First-principles data

formula, symmetry, system, method, result
trigonal Li2 O6 Pb1 Zn3, "P31m, #157", -, r2SCAN+rVV10, bulk modulus 100 GPa
orthorhombic Ge1 Ni1 Ta1(210) slab, "Pnma, #62", slab: large, "learned potential, on a structure that it relaxed and DFT didn't", "adsorption energy of H by a learned potential, on a structure that it relaxed and DFT didn't -0.79 eV; adsorption energy of N by a learned potential, on a structure that it relaxed and DFT didn't -0.80 eV; adsorption energy of H less that of N by a learned potential, on a structure that it relaxed and DFT didn't 0.01 eV"